HfSr2S4 [Pbam] by r2SCAN meta-GGA => rigidity modulus 31 GPa, modulus of elasticity 80 GPa